First-principles data

CaRu$_2$Ge$_2$ (I4/mmm, no. 139), isolated Sb solute atom / r²SCAN (remark: it replaces Ge) / ΔH$_{sol}$ at saturation: 0.37 eV / ΔV: 7.2 Å³ per solute atom
Co2FeSi (Fm-3m), dilute P solute / r²SCAN (remark: it replaces Si) / ΔH$_{sol}$ at saturation: 0.75 eV / ΔV: 0.2 Å³ per solute atom / magnetic moment of the solute atom: 0.1 μB
Nb$_3$B$_4$ (Immm, no. 71), isolated Cr solute atom / r²SCAN (remark: it replaces Nb) / ΔH$_{sol}$ at saturation: 0.53 eV / ΔV: -3.9 Å³ per solute atom / magnetic moment of the solute atom: 2.1 μB
Cu3Au-type Ni$_3$Pt, isolated W solute atom / r²SCAN (remark: it replaces Ni) / ΔH$_{sol}$ at saturation: 0.25 eV / ΔV: 4.9 Å³ per solute atom / magnetic moment of the solute atom: -0.1 μB
ScGe$_2$ (Cmcm, no. 63), isolated P solute atom / r²SCAN (remark: it replaces Ge) / ΔH$_{sol}$ at saturation: 0.84 eV / ΔV: -5.0 Å³ per solute atom
HfMn$_6$Sn$_6$ (P6/mmm, no. 191), isolated Si solute atom / r²SCAN (remark: it replaces Sn) / ΔH$_{sol}$ at saturation: 0.89 eV / ΔV: -13.7 Å³ per solute atom
La$_{10}$Si$_8$O$_3$ (P6/mmm, no. 191), isolated Rh solute atom / r²SCAN (remark: it replaces Si) / ΔH$_{sol}$ at saturation: 0.32 eV / ΔV: -1.3 Å³ per solute atom
Co$_2$Ta$_9$S$_6$ (P-62m, no. 189), isolated Cu solute atom / r²SCAN (remark: it replaces Co) / ΔH$_{sol}$ at saturation: 0.20 eV / ΔV: 0.2 Å³ per solute atom
cubic TaC, isolated Sn solute atom / r²SCAN (remark: it replaces Ta) / ΔH$_{sol}$ at saturation: 3.99 eV / ΔV: 4.0 Å³ per solute atom
B$_{13}$C$_2$ (R-3m, no. 166), isolated Te solute atom / r²SCAN (remark: it replaces B) / ΔH$_{sol}$ at saturation: 2.70 eV / ΔV: 15.1 Å³ per solute atom
Rh2Al5 (P63/mmc), dilute Sn solute / r²SCAN (remark: it replaces Al) / ΔH$_{sol}$ at saturation: 0.90 eV / ΔV: 6.2 Å³ per solute atom
Ca$_2$Zn$_{15}$Ga$_2$ (R-3m, no. 166), isolated Mo solute atom / r²SCAN (remark: it replaces Ga) / ΔH$_{sol}$ at saturation: 1.25 eV / ΔV: 0.8 Å³ per solute atom
BaNi9As5 (P63/mmc), dilute Si solute / r²SCAN (remark: it replaces As) / ΔH$_{sol}$ at saturation: 0.12 eV / ΔV: -2.6 Å³ per solute atom
L12 Cu$_3$Al, isolated Sn solute atom / r²SCAN (remark: it replaces Al) / ΔH$_{sol}$ at saturation: 0.61 eV / ΔV: 7.8 Å³ per solute atom
SrSn$_3$ (R-3m, no. 166), isolated Si solute atom / r²SCAN (remark: it replaces Sn) / ΔH$_{sol}$ at saturation: 0.72 eV / ΔV: -7.3 Å³ per solute atom
epsilon-Ag$_3$Sn (Pmmn, no. 59), isolated V solute atom / r²SCAN (remark: it replaces Ag) / ΔH$_{sol}$ at saturation: 0.85 eV / ΔV: -1.4 Å³ per solute atom / magnetic moment of the solute atom: 2.7 μB
La$_9$Ru$_4$In$_5$ (I4/mmm, no. 139), isolated Al solute atom / r²SCAN (remark: it replaces In) / ΔH$_{sol}$ at saturation: 0.54 eV / ΔV: -4.1 Å³ per solute atom
Fe$_2$AlB$_2$ (Cmmm, no. 65), isolated Co solute atom / r²SCAN (remark: it replaces Fe) / ΔH$_{sol}$ at saturation: 0.14 eV / ΔV: 0.6 Å³ per solute atom / magnetic moment of the solute atom: 1.0 μB
Ti6Ni16Si7 (Fm-3m), dilute P solute / r²SCAN (remark: it replaces Si) / ΔH$_{sol}$ at saturation: -0.10 eV / ΔV: -1.7 Å³ per solute atom
Cr2B (I4/mcm), dilute O solute on B's site / r²SCAN / ΔH$_{sol}$ at saturation: 4.36 eV / ΔV: 0.1 Å³ per solute atom
Ti$_3$W (Fm-3m, no. 225), isolated P solute atom / r²SCAN (remark: it replaces W) / ΔH$_{sol}$ at saturation: 1.10 eV / ΔV: -1.8 Å³ per solute atom
MgZr$_5$N$_6$ (C2/m, no. 12), dilute B$_{N}$ center / r²SCAN / ΔH$_{sol}$ at saturation: 1.28 eV / ΔV: 5.6 Å³ per solute atom
YSi$_2$ (P6/mmm, no. 191), isolated Mg solute atom / r²SCAN (remark: it replaces Si) / ΔH$_{sol}$ at saturation: 0.40 eV / ΔV: 10.2 Å³ per solute atom / vacancy–solute binding energy at the most strongly binding neighbor site: 0.02 eV
Cr2As (P-62m), dilute Fe solute / r²SCAN (remark: it replaces Cr) / ΔH$_{sol}$ at saturation: 0.32 eV / ΔV: -1.2 Å³ per solute atom / magnetic moment of the solute atom: -2.5 μB
L12 FeNi$_3$, isolated Mo solute atom / r²SCAN (remark: it replaces Fe) / ΔH$_{sol}$ at saturation: 0.66 eV / ΔV: 3.5 Å³ per solute atom / magnetic moment of the solute atom: 0.2 μB
ε-FeSi, isolated As solute atom / r²SCAN (remark: it replaces Si) / ΔH$_{sol}$ at saturation: 0.86 eV / ΔV: 2.9 Å³ per solute atom
Ti$_4$C$_3$N (Pm-3m, no. 221), isolated Si solute atom / r²SCAN (remark: it replaces Ti) / ΔH$_{sol}$ at saturation: 2.88 eV / ΔV: -3.1 Å³ per solute atom
Zr$_3$Te (I-4, no. 82), isolated Sb solute atom / r²SCAN (remark: it replaces Te) / ΔH$_{sol}$ at saturation: -0.03 eV / ΔV: 0.8 Å³ per solute atom
chi-WCo$_3$, isolated Zr solute atom / r²SCAN (remark: it replaces W) / ΔH$_{sol}$ at saturation: 0.55 eV / ΔV: 5.4 Å³ per solute atom
NbSiAs (P4/nmm), dilute Ga solute / r²SCAN (remark: it replaces Si) / ΔH$_{sol}$ at saturation: 0.25 eV / ΔV: 1.9 Å³ per solute atom
Sc$_2$Co$_{21}$B$_6$ (Fm-3m, no. 225), isolated Te solute atom / r²SCAN (remark: it replaces Sc) / ΔH$_{sol}$ at saturation: 1.61 eV / ΔV: -0.4 Å³ per solute atom
Zr2Ga3 (Fdd2), dilute Ta solute / r²SCAN (remark: it replaces Zr) / ΔH$_{sol}$ at saturation: 0.38 eV / ΔV: -6.6 Å³ per solute atom